At the PBEsol on r2SCAN+rVV10 geometries level, a shorted MIM capacitor with Pt(110) electrodes and a tetragonal (P42/nmc) Hf0.5Zr0.5O2(100) dielectric (8 cation planes thick, ordered alloy, clamped to the polar phase's lattice, pseudocubic indices, fourfold axis in the plane along the polar phase's long axis, fcc Pt strained to fit the film, abrupt single-domain model) (remark: not checked against measurements; the electrode is strained by up to 5.7%; an electrode reconstructed; an electrode reconstructed in the reference capacitor) shows an energy difference ΔE with respect to the equivalent polar-film capacitor of 28 meV per formula unit and a part of the energy relative to the polar capacitor that comes from the two interfaces and the field of -0.30 J/m^2.